DFT results

amorphous In-Ga-Zn oxide (In:Ga:Zn = 2:1:3), O atom (neighbours Zn at 1.95 Å (which has 4 O), Zn at 1.99 Å (4 O), Zn at 2.08 Å (4 O), In at 2.27 Å (6 O)), defect-free, quenched sample 1, 1 eV broadening, energy scale calibrated to ZnO's measured peak by LAK with a full core hole on r2SCAN geometries (remark: such values missed their lab check; a learned potential made the glass) → oxygen K-edge photoabsorption onset (defined by σ reaching 0.25 Mb) 531.61 eV, absorption-weighted mean photon energy ⟨E⟩ at the O K edge from 528 to 548 eV 538.35 eV, O K-edge XANES peak energy (peak 1 of 3) 533.2 eV, absorption peak position E_peak at the O K edge (peak 2 of 3) 534.9 eV, energy of the 3rd of 3 absorption maxima at the oxygen K edge 539.9 eV